{"formula": "Ru_Ti substitutional defect at the (113) twin boundary in C54-type TiSi2", "case": "one solute atom per 0.72 nm², with a the shortest axis and c the longest", "xc": "PBEsol", "remark": "not checked against measurements", "segregation energy from a substitutional site in bulk TiSi2 (negative if bound) (most stable site) [eV]": -1.00}